{"formula": "a-InGaZnO4 (low density, 4.75 g/cc)", "case": "9 O atoms (those within 4 Å of the defect) at an O vacancy holding one H (charge +1; as H on metal; the missing O was bonded to 1 In, 1 Ga and 1 Zn; nearest metals In at 2.0 Å, Zn at 2.0 Å, Ga at 3.4 Å, In at 3.6 Å and Zn at 4.1 Å)", "xc": "r2SCAN meta-GGA", "remark": "not checked against measurements; a learned potential made the glass; without the cell's charged background, about 0.2 eV higher per unit of positive charge", "mean O 1s ΔBE (initial state, same atoms, defective minus defect-free) [eV]": 0.08}